First-principles data

According to r2SCAN+D3(BJ)-ATM, monoclinic C₂₄H₁₆S₂ (P2₁/c) (pressurized to 1 GPa) has a calculated band gap of 1.78 eV.

According to r2SCAN, a 2D slab of WS₂ (biaxial in-plane strain ε = -1%) has a mean nearest-neighbor separation of 2.403 angstrom, a separation of the outermost nuclei along the surface normal of 3.141 angstrom, a shortest S–X distance (X in the first shell) of 2.403 angstrom and a maximum distance from S to its first-shell neighbors of 2.403 angstrom.

According to HSE06, monoclinic Pb₃MoO₆ (C2/m) (under biaxial strain of -3% in the (001) plane) has a calculated band gap of 2.07 eV.

At the PBEsol level, cubic YRuZn₄ (F-43m) shows a formation enthalpy of -0.30 eV per atom.